Simulation summary

Nb₃Ru(110) surface in Cmcm, 10.4 Å film / HSE / work function 3.55 eV
Ba2La4As3N2 in I4/mmm, (101) surface, 14.3 Å film / GGA-PBEsol / work function 1.90 eV
Zr₃RuZn₂(10-10) surface in P-3m1, 12.0 Å film / GGA-PBEsol / work function 3.74 eV
GeAsSe, point defect Te(As) in a sheet, 1 in 12 / LDA (remark: doubtful) / work function 4.11 eV
Cu3Al in P63/mmc, (10-10) surface, 8.9 Å film / r²SCAN (remark: doubtful) / work function 4.56 eV
La₃ZnN, (11-20) surface slab, about 11 Å thick (on the ordered crystal's own axes) / r²SCAN / work function 2.17 eV
TiPtAu in I4mm, (110) surface, 11.8 Å film / LDA / work function 4.79 eV
Zr₄RuRh(101) surface in P4/mmm, 15.6 Å film / r²SCAN / work function 3.00 eV
MgSc₂Ir(110) surface in Fm-3m, 4.7 Å film / GGA-PBEsol / work function 3.71 eV
L12 Fe₃Ni(111) surface, 6.0 Å film / GGA-PBEsol / work function 5.06 eV
Ba₂As(100) surface in I4/mmm, 7.4 Å film / HSE / work function 2.46 eV
Ti3SiC, (001) film, about 12 Å thick (on the ordered crystal's own axes), with Nb for the outermost Ti / r²SCAN / work function 4.01 eV
Y₃Au₂Zn₃, (010) surface slab, about 10 Å thick (on the ordered crystal's own axes) / HSE / work function 3.15 eV
MoRh₂(100) surface in Pnma, 9.4 Å film / BEEF-vdW / work function 4.87 eV
Ti3Nb2Ru5 in P4/mmm, (101) surface, 12.0 Å film / HISS / work function 3.53 eV
Hf₅Fe₄Al(101) surface in P4/mmm, 12.2 Å film / r²SCAN (remark: doubtful) / work function 3.84 eV
Hf2TaSe6 in C2/m, sheet, 1 layer / rev-vdW-DF2 (remark: doubtful) / work function 5.15 eV
La₂NiCuO₆(11-20) surface in R-3, 8.2 Å film / HSE (remark: doubtful) / work function 5.75 eV
VSn₂(0001) surface in P6₄22, 9.7 Å film / GGA-PBEsol (remark: doubtful) / work function 4.20 eV
In2MnTeO8 in Cmmm, (100) surface, 9.9 Å film / r2SCAN+rVV10 / work function 7.11 eV
Sc₃RhGa₂(110) surface in P4/mmm, 4.6 Å film / r²SCAN / work function 3.82 eV
Mg₃Y₃PdCu₂(10-10) surface in P-62m, 6.4 Å film / vdW-DF2 / work function 2.55 eV
Sc₃GeS₂, (001) surface slab, about 11 Å thick ({110} on the underlying cubic axes) / LDA / work function 3.09 eV
PdGeBi in C2/m, (100) surface, 8.8 Å film / r²SCAN / work function 4.33 eV
Co2Pt3Cu in P4/mmm, (101) surface, 10.4 Å film / HSE / work function 4.59 eV
Nb₂Ni(101) surface in I4/mcm, 11.4 Å film / HISS / work function 4.13 eV
Zr₂CoGe(001) surface in P2₁/m, 13.7 Å film / HSE / work function 2.85 eV
VRh5 in Cmmm, (010) surface, 22.5 Å film / r²SCAN / work function 4.69 eV
Sc3ZnAl2 in P4/mmm, (110) surface, 4.6 Å film / r²SCAN (remark: doubtful: the cells may differ in a second way, such as a distortion that only some of them made, so their differences needn't come from the stated change) / work function 3.37 eV
Ta3Nb5 in P4/mmm, (110) surface, 11.6 Å film / r2SCAN+D3(BJ)-ATM / work function 4.65 eV
HfZr₂TiN₄(11-20) surface in P-6m2, 7.7 Å film / HISS / work function 3.86 eV
CuGe2P3 in Imm2, (010) surface, 11.3 Å film / r²SCAN / work function 4.93 eV